First-principles data

PtNi₂CoAl₂ (P4mm, tetragonal) by PET-OMat-S (machine-learned potential) => average volume per atom 12.4 Å³ per atom